{"formula": "formation of TiI3* and an adsorbed nitrogen atom from TiNI3* on nitrogen/titanium-terminated TiN(100)", "xc": "harmonic transition-state theory on RPBE//rev-vdW-DF2", "log10 of the forward rate constant in s⁻¹ at 200 °C": -18.5, "log10 of the forward rate constant in s⁻¹ at 300 °C": -12.9, "log10 of the forward rate constant in s⁻¹ at 400 °C": -8.9, "log10 of the reverse rate coefficient in s⁻¹ per surface site at 300 °C, for unit coverages of the reacting species": 8.2}
{"formula": "breakdown of RuO(CH3)F3 already adsorbed on ruthenium (0001) into RuOF3* and CH3*", "xc": "harmonic transition-state theory on optB88-vdW//rev-vdW-DF2", "remark": "the same calculation in rev-vdW-DF2 missed its lab check on barriers; further bonds break past the saddle", "log10 of the forward rate constant in s⁻¹ at 200 °C": 8.6, "log10 of the forward rate constant in s⁻¹ at 300 °C": 9.5, "log10 of the forward rate constant in s⁻¹ at 400 °C": 10.2, "log10 of the reverse rate coefficient in s⁻¹ per surface site at 300 °C, for unit coverages of the reacting species": 5.0}
{"formula": "the reaction SiHF3* → SiF3* + H* on Mo(110)", "xc": "harmonic transition-state theory on r²SCAN+rVV10//rev-vdW-DF2", "remark": "the same calculation in rev-vdW-DF2 missed its lab check on barriers; it probably has a faster way to split; no saddle, as the path falls straight to the products", "log10 of the forward rate constant in s⁻¹ at 200 °C": 12.1, "log10 of the forward rate constant in s⁻¹ at 300 °C": 12.1, "log10 of the forward rate constant in s⁻¹ at 400 °C": 12.2, "log10 of the reverse rate coefficient in s⁻¹ per surface site at 300 °C, for unit coverages of the reacting species": -2.6, "log10 of the reactive sticking probability at 300 °C": -0.5}
{"formula": "Al(C2H5)Cl2* → Al(C2H5)Cl* + Cl* on the Al-terminated RuAl(100) surface", "xc": "harmonic transition-state theory on RPBE//rev-vdW-DF2", "log10 of the forward rate constant in s⁻¹ at 200 °C": 8.3, "log10 of the forward rate constant in s⁻¹ at 300 °C": 9.1, "log10 of the forward rate constant in s⁻¹ at 400 °C": 9.7, "log10 of the reverse rate coefficient in s⁻¹ per surface site at 300 °C, for unit coverages of the reacting species": 10.9, "log10 of the reactive sticking probability at 300 °C": 0.0}
{"formula": "dissociation step acacH(ad) → acac(ad) + H(ad) on the Pt(111) facet", "case": "Hacac: acetylacetone (enol), acac: acetylacetonate", "xc": "harmonic transition-state theory on RPBE//rev-vdW-DF2", "remark": "the reactant is unbound in this method, so this means little", "log10 of the forward rate constant in s⁻¹ at 200 °C": 11.1, "log10 of the forward rate constant in s⁻¹ at 300 °C": 11.7, "log10 of the forward rate constant in s⁻¹ at 400 °C": 12.1}
{"formula": "the reaction MoOBr* → MoO* + Br* on Si-terminated tetragonal MoSi2(112)", "xc": "harmonic transition-state theory on r²SCAN+rVV10//rev-vdW-DF2", "remark": "the same calculation in rev-vdW-DF2 missed its lab check on barriers", "log10 of the forward rate constant in s⁻¹ at 200 °C": 5.9, "log10 of the forward rate constant in s⁻¹ at 300 °C": 7.0, "log10 of the forward rate constant in s⁻¹ at 400 °C": 7.9, "log10 of the reverse rate coefficient in s⁻¹ per surface site at 300 °C, for unit coverages of the reacting species": 9.0}
{"formula": "reaction CH3C(a) → CH2C(a) + H(a) on IrSi(011), Si termination, b < a < c axis convention", "xc": "harmonic transition-state theory on r²SCAN+rVV10//rev-vdW-DF2", "remark": "the same calculation in rev-vdW-DF2 missed its lab check on barriers", "log10 of the forward rate constant in s⁻¹ at 200 °C": 7.2, "log10 of the forward rate constant in s⁻¹ at 300 °C": 8.0, "log10 of the forward rate constant in s⁻¹ at 400 °C": 8.6, "log10 of the reverse rate coefficient in s⁻¹ per surface site at 300 °C, for unit coverages of the reacting species": 6.8}
{"formula": "surface step CCH2CHC* + O* → CCHCHC* + OH* on the (111) face of iridium", "xc": "harmonic transition-state theory on r²SCAN+rVV10//rev-vdW-DF2", "remark": "the same calculation in rev-vdW-DF2 missed its lab check on barriers", "200 °C forward rate constant per site at unit coverages, log10(k/s⁻¹)": -2.4, "300 °C forward rate constant per site at unit coverages, log10(k/s⁻¹)": 0.4, "400 °C forward rate constant per site at unit coverages, log10(k/s⁻¹)": 2.3, "log10 of the reverse rate coefficient in s⁻¹ per surface site at 300 °C, for unit coverages of the reacting species": 0.5}